rhombohedral manganese(III) sulfide [No. 167], -1.5% biaxial strain in the (0001) plane, other dimensions held | PBEsol+DMFT | max. long-lived d moment (PM state) 1.860 Bohr magnetons | largest unscreened (instantaneous) d-shell local moment 2.524 Bohr magnetons | quasiparticle mass renormalisation 3.971
orthorhombic VRuIrSi3 [No. 25] | PBEsol+DMFT | max. long-lived d moment (PM state) 0.280 Bohr magnetons | largest unscreened (instantaneous) d-shell local moment 1.835 Bohr magnetons